Computed values

At the GGA-PBEsol level, the band of the Ge-Si stretch of SiH3 bonded to Ge (2 modes per cell) at the reacting site after the step Si2H6(g) → SiH3* + SiH3* (at neighbouring atoms of two dimers in one row (bare Ge and bare Ge)) on otherwise H-terminated Si(001)-2×1 (2.4 nm² cell) (remark: not checked against measurements; the product may have lower forms) shows an infrared intensity (per cell, field normal to the surface) of 0.0 km/mol.